monoclinic Ti2GeO6 (space group C2/c, monoclinic), iron-for-germanium substitution, 1 out of 4 / PBEsol / lattice constant a 11.63 Å / lattice constant b 12.39 Å / lattice constant c 5.892 Å / mean distance from the doped site to its 4 nearest neighbours 1.747 Å / change in volume per atom 1.738 %
cubic SrMgLaIn (space group F-43m, cubic) / PET-OMAD-S (machine-learned potential) / bulk modulus 35 GPa